Computed values

According to HSE, B<sub>i</sub> migration in zinc oxide (ZnO) (charge state +3) (remark: this method missed its lab check) has an E<sub>m</sub> in the (0 0 1) plane of 1.22 eV.

According to r²SCAN, Ar<sub>i</sub> migration in aluminum nitride (AlN) (charge state 0) (remark: r2SCAN's barrier changed by +0.46 eV from the smaller supercell to the larger, so it may not be converged in the cell's size) has an E<sub>m</sub> in the (0 0 1) plane of 1.52 eV and a migration barrier ΔE<sub>m</sub> in all three dimensions (upper limit) of 2.83 eV.

At the CCSD(T) embedded in RPA+ level, C migration by the vacancy mechanism in Si2N2O (orthorhombic, on N's site, paired with a vacancy of N, charge 0) (remark: this method missed its lab check) shows an activation energy for migration along [0 0 1] of 5.77 eV.

According to r2SCAN on a learned potential's paths, zinc vacancy diffusion in Bi<sub>2</sub>ZnO<sub>5</sub> in No. 61 (ion charge: 2, path: the easiest) has a migration barrier of 0.94 eV.